At the r2SCAN+rVV10 level, YBi₃Te₆ (yttrium bismuth telluride) (R-3m) shows an atomic volume of 35 Å^3/atom.